Simulation summary

With HISS, we obtain for a Ga dangling bond (backed by three N) with added F near the interface of Al2O3 on Al0.25Ga0.75N(0001) (0.8 Å inside Al0.25Ga0.75N from interface 1, Al2O3/Al0.25Ga0.75N on the (0001) Ga face) (remark: one site in one model; shallow levels aren't counted; a lower structure may be missing; the passivant also bonds to other atoms) a stable charge state across the Al0.25Ga0.75N band gap of 0.00 e.
Calculations on an N dangling bond (backed by three Ga) with added H near the interface of SiO2 on the polar faces of Al0.25Ga0.75N (1.1 Å into the Al0.25Ga0.75N from interface 2, the N face, (000-1), of Al0.25Ga0.75N against SiO2) with TASK (remark: one site in one model; shallow levels aren't counted; a lower structure may be missing) yield a stable charge state across the Al0.25Ga0.75N band gap of 0.00 e.